First-principles data

formula  symmetry  system  method  total magnetization of the cell [μB]  maximum site-projected spin moment [μB]
tetragonal scheelite BiVO4  I41/a  Mn substituting for V, 1 in 4  DFT-PBEsol  2  1.430